Nb6InPb [No. 200] | MS2 (remark: doubtful: it includes the strain energy of another functional's geometry) | mixing energy relative to Nb3Pb and Nb3In in the Pm-3n structure 2.300 meV/atom